Simulation summary

| Compound | Space group | Case | Method | Result |
|---|---|---|---|---|
| CoSr3C3PN2 | Pm | - | SevenNet-l3i5 (machine-learned potential) | volume 20 Å³ per atom |
| PbIn7O12 | P1 | near configuration | OFR2 | computed widest gap in the density of states around EF 0.640 eV; computed energy separation between the highest filled and lowest empty states 0.640 eV |
| MoTi4 | I4/m | (101)-oriented surface, slab thickness = 8.7 Å | r2SCAN meta-GGA | mean nearest-neighbour distance 2.577 angstrom; slab thickness between the outermost nuclei 7.679 angstrom; minimum interatomic distance 2.407 angstrom |
| Nb3Ta10 | P-1 | (010)-oriented surface, slab thickness = 16.2 Å | HSE06 hybrid DFT | DOS near EF (about ±0.2 eV) 1.004 states/eV per atom |